First-principles data

We ran ωB97M-V//ωB97X-D3(BJ) on the splitting of a free MoClBr3 molecule into neutral MoClBr2 and Br fragments (remark: not checked against measurements) and found that its bond dissociation energy at 0 K is 2.64 eV.
When a Zn atom (bonded to 4 O; 3.87 Å from the defect) at an O vacancy (charge +2; the missing O was bonded to 1 Ga and 2 Zn; nearest metals Zn at 2.4 Å, Zn at 2.6 Å, Ga at 2.8 Å, Ga at 3.4 Å and Ga at 3.4 Å) in amorphous In-Ga-Zn oxide (In:Ga:Zn = 1:3:2) is calculated with r²SCAN (remark: such values missed their lab check; a learned potential made the glass), the ⁶⁷Zn quadrupolar coupling constant C_Q is 14.6 MHz and the asymmetry parameter of the nuclear quadrupole interaction is 0.50.
When the band of the antisymmetric deformation of CH3 bonded to N (mixed with the umbrella of CH3 bonded to N; 8 modes per cell) at the reacting site before the step O-H* + O-Hf(C5H5)(NMe2)2* → (O)2Hf(C5H5)(NMe2)* + HNMe2 (earlier: HfCp(NMe2)3 binds at O-H and loses NMe2 as HNMe2) on amorphous SiO2 slab bearing 4.1 OH per square nanometer of surface (1.5 nm² per periodic cell) is calculated with r²SCAN+rVV10 (remark: such values missed their lab check in r2SCAN+rVV10; one small patch, and a learned potential made the glass), the intensity-weighted average harmonic wavenumber is 1478 1/cm and the ν̃_harm with H replaced by ²H is 1062 1/cm.
When Mo thermal ALD on Mo(110) with Mo(PF3)6 as the precursor and CH3CH(CH3)OH as the co-reactant (doses: 10 Pa for 2 s then 100 Pa for 10 s, with 5 s purges) is calculated with a mean-field microkinetic model on RPBE//rev-vdW-DF2 (worse than guessing on published processes) (remark: this model missed its lab check; no growth of Mo, with solid Mo2C favoured; that may be false, as this functional puts deposition too far uphill), the net growth per cycle of molybdenum at a deposition temperature of 100 °C is 0.00 atoms/nm², the net growth per cycle of molybdenum at a deposition temperature of 200 °C is 0.00 atoms/nm², the net growth per cycle of molybdenum at a deposition temperature of 300 °C is 0.00 atoms/nm² and the net growth per cycle of molybdenum at a deposition temperature of 400 °C is 0.00 atoms/nm².